{"formula": "trigonal Co4CuNi2", "sg": "P3m1", "xc": "DFT (r2SCAN)", "B0 [GPa]": 211}
{"formula": "tetragonal Ag2AlInTe4", "sg": "I-4", "case": "lead at the indium position (Pb_{In}), on 1 of 5 sublattice sites", "xc": "hybrid DFT (HSE06)", "calculated widest band gap in the vicinity of the Fermi level [eV]": 0.751, "total spin magnetic moment of the cell [μB]": 1, "maximum local spin moment [μB]": 0.144}
{"formula": "monoclinic CoIr2", "sg": "C2/m", "case": "(100) surface, d_slab = 9.3 Å", "xc": "r2SCAN+rVV10", "remark": "doubtful: it includes the strain energy of another functional's geometry", "γ_surf [J m⁻²]": 3.4}
{"formula": "Cd6ZnS4Se3", "sg": "R3m", "case": "neutral Se vacancy (site 3 of 3), 42-atom cell", "xc": "DFT (r2SCAN)", "mean radial shift ⟨Δr⟩ of the defect's first neighbours (negative if inward) [Å]": -0.507, "greatest distance moved by any host atom [Å]": 0.516}
{"formula": "tetragonal Ag4Lu", "sg": "I4/m", "case": "(110) surface, d_slab = 9.4 Å", "xc": "r2SCAN+SOC", "electronic DOS in a window of about ±0.2 eV centered on the Fermi energy [states/eV per atom]": 0.391}
{"formula": "tetragonal Cl2FFeK", "sg": "P4/mmm", "xc": "DFT (r2SCAN)", "calculated widest band gap in the vicinity of the Fermi level [eV]": 1.808, "calculated HOMO-LUMO energy gap ΔEHL [eV]": 1.496}
{"formula": "cubic CoNb6Rh", "sg": "Pm-3", "xc": "DFT (r2SCAN)", "electronic DOS in a window of about ±0.4 eV centered on the Fermi energy [states/eV per atom]": 0.876, "modulus of rigidity (Hill average) [GPa]": 91.32, "isotropic Young's modulus in the Voigt–Reuss–Hill (VRH) scheme [GPa]": 239.0, "excess enthalpy over a mechanical mixture of Pm-3n Nb3Rh and Pm-3n Nb3Co [meV atom⁻¹]": 4.344, "Hill-averaged Poisson ratio": 0.309, "longitudinal sound velocity vl (polycrystalline) [km s⁻¹]": 6.059}
{"formula": "rhombohedral AuCuSn2", "sg": "R-3", "case": "cobalt at the copper position (Co_{Cu}) (next to 1 Au, 1 Cu and 6 Sn), on 1 of 6 sublattice sites", "xc": "hybrid DFT (HSE06)", "electronic DOS in a window of about ±0.4 eV centered on the Fermi energy [states/eV per atom]": 0.299}
{"formula": "trigonal BiSb5Te9", "sg": "P3m1", "case": "cadmium at the bismuth position (Cd_{Bi}), on 1 of 4 sublattice sites", "xc": "r2SCAN+D3(BJ)", "remark": "doubtful", "substitution energy [eV]": 0.1}
{"formula": "FrPbSb", "sg": "C2/m", "case": "(010) surface, 9.2 Å film", "xc": "SG4", "electronic DOS in a window of about ±0.2 eV centered on the Fermi energy [states/eV per atom]": 0.297}
{"formula": "tetragonal Ga4HfV2", "sg": "I4/mmm", "case": "(101) surface, d_slab = 16.0 Å", "xc": "HSEsol", "E_vac − EF [eV]": 4.7}
{"formula": "orthorhombic magnesium ditelluride (MgTe2)", "sg": "Pnnm", "case": "(010) surface, d_slab = 7.0 Å", "xc": "PET-OMAD-S (machine-learned potential)", "γ_surf [J m⁻²]": 0.3}
{"formula": "orthorhombic MgO4SiZn", "sg": "Pmc21", "case": "lithium at the magnesium position (Li_{Mg}), on 1 of 4 sublattice sites", "xc": "hybrid DFT (HSE06)", "calculated widest band gap in the vicinity of the Fermi level [eV]": 4.619, "calculated HOMO-LUMO energy gap ΔEHL [eV]": 0.472, "total spin magnetic moment of the cell [μB]": 1, "maximum local spin moment [μB]": 0.281}
{"formula": "cubic CFe3Mg", "sg": "Pm-3m", "xc": "DFT-PBEsol", "a-axis length [Å]": 3.777, "calculated density [g cm⁻³]": 6.282, "mean nearest-neighbor separation [Å]": 2.045, "average distance between Mg and its 12 nearest neighbours [Å]": 2.671}
{"formula": "tetragonal Al2BInN4", "sg": "P-42m", "case": "neutral aluminum vacancy (V_{Al}), 64 atoms per supercell", "xc": "PBE0", "calculated widest band gap in the vicinity of the Fermi level [eV]": 1.280, "calculated HOMO-LUMO energy gap ΔEHL [eV]": 1.031, "total spin magnetic moment of the cell [μB]": 3, "maximum local spin moment [μB]": 0.436}
{"formula": "orthorhombic F5N2Sb", "sg": "Immm", "case": "carbon at the nitrogen position (C_{N}), on 1 of 8 sublattice sites", "xc": "DFT (LDA)", "calculated widest band gap in the vicinity of the Fermi level [eV]": 1.510, "calculated HOMO-LUMO energy gap ΔEHL [eV]": 1.510}
{"formula": "GeTiSe3", "sg": "R-3", "case": "sheet, 2 layers", "xc": "DFT (r2SCAN)", "E_vac − E_CBM [eV]": 5.0}
{"formula": "Ti3AlC", "sg": "Cmcm", "case": "Si substituting for C, 1 in 6", "xc": "DFT-PBEsol", "substitution energy [eV]": 2.4}
{"formula": "HfSn2SiO8", "sg": "I-4m2", "case": "Ga substituting for Si, 1 in 4", "xc": "DFT-PBEsol", "total spin magnetic moment of the cell [μB]": 0.994, "maximum local spin moment [μB]": 0.078}
{"formula": "orthorhombic Au5Cu6Pt", "sg": "Immm", "case": "(001) surface, d_slab = 5.9 Å", "xc": "DFT (r2SCAN)", "mean nearest-neighbor separation [Å]": 2.639, "film thickness t from the outermost nuclear positions [Å]": 4.049, "minimum nearest-neighbour distance [Å]": 2.593}
{"formula": "tetragonal Ga2Sc2Zr", "sg": "P4/mbm", "case": "(101) surface, d_slab = 12.3 Å", "xc": "r2SCAN+SOC", "remark": "doubtful: the cells may differ in a second way, such as a distortion that only some of them made, so their differences needn't come from the stated change", "electronic DOS in a window of about ±0.2 eV centered on the Fermi energy [states/eV per atom]": 0.997}
{"formula": "tetragonal Fe2Ni9Rh", "sg": "P4/mmm", "xc": "PBEsol+DMFT", "maximum long-time d-shell magnetic moment in the paramagnetic phase [μB]": 2.542, "largest instantaneous d-electron local moment [μB]": 2.759}
{"formula": "tetragonal AlPdPt2", "sg": "P4/mbm", "case": "neutral platinum-on-palladium antisite defect (Pt_{Pd}), 32 atoms per supercell", "xc": "MVS", "electronic DOS in a window of about ±0.4 eV centered on the Fermi energy [states/eV per atom]": 0.557}
{"formula": "monoclinic Ag4Al7", "sg": "C2/m", "case": "(100) surface, d_slab = 9.1 Å", "xc": "hybrid DFT (HSE06)", "remark": "doubtful: it includes the strain energy of another functional's geometry", "γ_surf [J m⁻²]": 0.9}
{"formula": "monoclinic Bi2Cl2MgMnS4", "sg": "C2/m", "case": "neutral chlorine vacancy (V_{Cl}), 30 atoms per supercell", "xc": "hybrid DFT (HSE06)", "remark": "not the ground state; doubtful: the moment doesn't fit the electron count, so bands are partly filled on this k-mesh", "calculated widest band gap in the vicinity of the Fermi level [eV]": 1.373, "calculated HOMO-LUMO energy gap ΔEHL [eV]": 0.000, "total spin magnetic moment of the cell [μB]": 14.25, "maximum local spin moment [μB]": 4.537}
{"formula": "rhombohedral Co4NiPd8Pt3", "sg": "R3m", "xc": "EAM (force field)", "B0 [GPa]": 213}
{"formula": "trigonal Cu2Ni", "sg": "P-3m1", "case": "neutral interstitial boron atom (B_{i}), 27 atoms per supercell", "xc": "DFT (r2SCAN)", "electronic DOS in a window of about ±0.4 eV centered on the Fermi energy [states/eV per atom]": 0.569}
{"formula": "hexagonal Pd2SbZr", "sg": "P63/mmc", "xc": "r2SCAN+SOC", "electronic DOS in a window of about ±0.4 eV centered on the Fermi energy [states/eV per atom]": 0.515}
{"formula": "triclinic Ba6C8CoFe", "sg": "P-1", "xc": "DFT (r2SCAN)", "remark": "doubtful: it includes the strain energy of another functional's geometry", "heat of formation [eV/atom]": -0.1}
{"formula": "orthorhombic perovskite scandium aluminate", "case": "selenium at the aluminum position (Se_{Al}), on 1 of 8 sublattice sites", "xc": "vdW-DF2", "total spin magnetic moment of the cell [μB]": 1, "maximum local spin moment [μB]": 0.427}
{"formula": "tetragonal CuMo2Ru", "sg": "P4mm", "case": "(110) surface, d_slab = 6.7 Å", "xc": "DFT (r2SCAN)", "γ_surf [J m⁻²]": 2.3}
{"formula": "tetragonal In5Rh2Zn", "sg": "P42/m", "case": "(001) surface, d_slab = 3.6 Å", "xc": "r2SCAN+rVV10", "E_vac − EF [eV]": 4.1}